Calculated properties

With hybrid DFT (HSE06), we obtain for Al<sub>5</sub>Sb<sub>3</sub>Se<sub>3</sub> [Pmm2] (uniaxial strain ∥ [010]: +0.8%) a volume of 28.5 Å³ per atom.